Simulation summary

Within DFT-PBEsol, wurtzite GaN with La on 33.3% of the cation sites ((0001) film at -2% biaxial strain, one quasi-random Ga32La16N48 cell) (remark: not checked against measurements) is found to have a piezoelectrically stiffened longitudinal sound velocity along the c axis of 5.83 km/s.